With rigid-ion Morse (force field), we obtain for rutile-type zirconium dioxide in No. 136 (+1% biaxial strain in the (001) plane, other dimensions held) a ΔE vs. the undeformed cell of 4.519 meV/atom and a direction-averaged in-plane stress σip (positive for tension) of 5.519 GPa.